Computed values

Task: estimate the transition-state theory on rev-vdW-DF2//r2SCAN+rVV10 result for the reaction tBuCOOH → O2CtBu* + H* (by O-H scission, opening one of the surface's Si-O bonds; tBuCOOH = pivalic acid) on methylated amorphous SiO2 (a model of SiOCH), with 2.8 Si-CH3 and 1.4 OH per nm² (1.45 nm² cell, gas at 10 Pa) (remark: this method missed its lab check on sticking probabilities; one patch of a glass that a learned potential made; the product can fall back, so it assumes a further step that takes 1 s; the slab may have a lower form; with estimated vibrations).
Answer: log10 of the site-normalized net reaction rate in s⁻¹ at 150 °C, with competing channels neglected -6.6, log10 of the site-normalized net reaction rate in s⁻¹ at 250 °C, with competing channels neglected -8.1, log10 of the site-normalized net reaction rate in s⁻¹ at 350 °C, with competing channels neglected -9.1 and log10 of the site-normalized net reaction rate in s⁻¹ at 450 °C, with competing channels neglected -9.8

Task: estimate the transition-state theory on rev-vdW-DF2//r2SCAN+rVV10 result for the reaction Hf(MeCp)2Me(OMe) → C14H19HfO* + H* (by C-H scission; Hf(MeCp)2Me(OMe) = methoxo(methyl)bis(methylcyclopentadienyl)hafnium) at a full inhibitor layer of acetylacetone (enol) (bound by Hacac → C5H7O2* + ½ H2; 2.5 per nm²) on clean Ru(0001) (1.57 nm² supercell, gas pressure 10 Pa) (remark: not checked against measurements; assumes that the H is carried off; with estimated vibrations).
Answer: log10 of the site-normalized net reaction rate in s⁻¹ at 150 °C, with competing channels neglected -14.0, log10 of the site-normalized net reaction rate in s⁻¹ at 250 °C, with competing channels neglected -12.2 and log10 of the site-normalized net reaction rate in s⁻¹ at 350 °C, with competing channels neglected -10.9

Task: estimate the transition-state theory on rev-vdW-DF2//r2SCAN+rVV10 result for the reaction N-H* + MoO2Cl2 → N-MoO2Cl* + HCl at a full inhibitor layer of benzotriazole (bound by benzotriazole + NH2* → C6H4N3* + NH3; 3.4 per nm²), less one molecule per cell, on amorphous Si₃N₄ with 4.3×10¹⁴ cm⁻² NH₂ and 4.3×10¹⁴ cm⁻² NH (1.16 nm² supercell, gas pressure 10 Pa) (remark: not checked against measurements; its edge-sharing tetrahedra may be unusually reactive; one patch of a glass that a learned potential made; the slab has a lower form; with estimated vibrations).
Answer: log10 of the site-normalized net reaction rate in s⁻¹ at 250 °C, with competing channels neglected -5.7, log10 of the site-normalized net reaction rate in s⁻¹ at 400 °C, with competing channels neglected -4.5 and log10 of the site-normalized net reaction rate in s⁻¹ at 550 °C, with competing channels neglected -3.7